the Mo(acac)3/H₂O thermal ALD process for Mo on Mo(110) (doses: 10 Pa for 2 s then 100 Pa for 10 s, with 5 s purges, acac: acetylacetonate) was studied in a mean-field microkinetic model on r2SCAN+rVV10//rev-vdW-DF2 (worse than guessing on published processes) (remark: this model missed its lab check; the precursor already loosens a ligand as it lands; the model has no sink for the precursor's carbon, so any that stays limits growth; saturation is unsure, as dense layers rebuild the surface; self-limited growth, with solid MoC favoured), where its net Mo atom uptake per ALD cycle at 400 °C equals 0.32 atoms/nm².

thermal ALD of MoSi2 on Mo/Si-terminated tetragonal MoSi2(110) from Mo((CH3)3CN)2(N(CH3)2)2, then Si2Cl6, then H2 (doses: 10 Pa for 2 s then 100 Pa for 10 s then 100 Pa for 10 s, with 5 s purges) was studied in a mean-field microkinetic model on RPBE//rev-vdW-DF2 (worse than guessing on published processes) (remark: this model missed its lab check; growth from the precursor alone may be false; the model has no sink for the precursor's carbon, so any that stays limits growth; some by-products' volatility is assumed; saturation is unsure, as dense layers rebuild the surface; no growth of MoSi2; that may be false, as this functional puts deposition too far uphill), where its net Mo atom uptake per ALD cycle at 100 °C equals 0.00 atoms/nm², its net Si atom uptake per ALD cycle at 100 °C equals 0.00 atoms/nm², its net Mo atom uptake per ALD cycle at 200 °C equals 0.00 atoms/nm², its net Si atom uptake per ALD cycle at 200 °C equals 0.00 atoms/nm², its net Mo atom uptake per ALD cycle at 300 °C equals 0.00 atoms/nm² and its net Si atom uptake per ALD cycle at 300 °C equals 0.00 atoms/nm².